compound  space group  system  method  remark  result
LaO₈RuSr₃Zn  Amm2  biaxially strained by +1.6% in the (100) plane  MACE-MPA-0+D3(BJ) (machine-learned potential)  -  ΔE vs. the undeformed cell 4.106 meV/atom; average of the two in-plane principal stresses (tension taken as positive) 2.847 GPa
BrF₂Na  R3̄m  biaxially strained by -1.2% in the (0001) plane  PET-OMat-S (machine-learned potential)  -  ΔE vs. the undeformed cell 0.671 meV/atom; average of the two in-plane principal stresses (tension taken as positive) -0.486 GPa
C₄Cr₃Nb  Pm3̄m  (001)-plane biaxial strain: -3%, cell clamped out of plane  SCAN+rVV10  doubtful  ΔE vs. the undeformed cell 37.98 meV/atom; average of the two in-plane principal stresses (tension taken as positive) -23.51 GPa
Mn16SnGe  C2/m  +3.6% uniaxial strain along [010], other dimensions held  PBEsol  -  ΔE vs. the undeformed cell 16.00 meV/atom; uniaxial stress σ (positive in tension) 12.13 GPa
Pb₅S₅SeSn  Pm  +2% strain along [100], no Poisson relaxation  PBEsol  -  ΔE vs. the undeformed cell 2.346 meV/atom; uniaxial stress σ (positive in tension) 1.537 GPa
Ge₂I₆Sr  C2/m  biaxially strained by -1% in the (001) plane  LDA  -  ΔE vs. the undeformed cell 0.715 meV/atom; average of the two in-plane principal stresses (tension taken as positive) -0.315 GPa
InNZr₂ MAX phase  -  biaxially strained by +1.6% in the (0001) plane  SevenNet-0 (machine-learned potential)  -  ΔE vs. the undeformed cell 2.865 meV/atom; average of the two in-plane principal stresses (tension taken as positive) 1.648 GPa
SnMg2F6  P-62m  +1% uniaxial strain along [0001], other dimensions held  LDA  -  ΔE vs. the undeformed cell 0.194 meV/atom; uniaxial stress σ (positive in tension) 1.158 GPa
tetradymite-type Sb₂SeTe₂  -  biaxially strained by -2% in the (112̄0) plane  vdW-DF-cx  -  ΔE vs. the undeformed cell 6.421 meV/atom; average of the two in-plane principal stresses (tension taken as positive) -1.802 GPa
Al₃Ga₄P₃Sb₄  R3m  biaxially strained by -1.6% in the (0001) plane  PBEsol  -  ΔE vs. the undeformed cell 5.737 meV/atom; average of the two in-plane principal stresses (tension taken as positive) -2.280 GPa
AsIn₅Sb₂SnTe  P1  biaxially strained by +3% in the (001) plane  BEEF-vdW  -  ΔE vs. the undeformed cell 10.45 meV/atom; average of the two in-plane principal stresses (tension taken as positive) 1.510 GPa
wurtzite beryllium monoxide  P6₃mc  [11̄00] axis strained uniaxially by -1.2%  Tersoff (force field)  -  ΔE vs. the undeformed cell 1.473 meV/atom; uniaxial stress σ (positive in tension) -5.322 GPa
Cu₂HfScSi₂  P2₁/m  biaxially strained by +1.2% in the (100) plane  PET-OMAD-S (machine-learned potential)  -  ΔE vs. the undeformed cell 3.405 meV/atom; average of the two in-plane principal stresses (tension taken as positive) 3.015 GPa
IrO₆Sc₃  R3̄  biaxially strained by -0.5% in the (0001) plane  SevenNet-l3i5 (machine-learned potential)  -  ΔE vs. the undeformed cell 0.368 meV/atom; average of the two in-plane principal stresses (tension taken as positive) -0.982 GPa
GeS₄Se₆Sn₄  P3m1  [0001] axis strained uniaxially by +2.4%  r²SCAN+D3(BJ)  -  ΔE vs. the undeformed cell 0.923 meV/atom; uniaxial stress σ (positive in tension) 0.566 GPa
NaHSe  P21/m  +0.75% shear strain between [001] and [010]  r²SCAN  -  ΔE vs. the undeformed cell 0.015 meV/atom; shear stress 0.049 GPa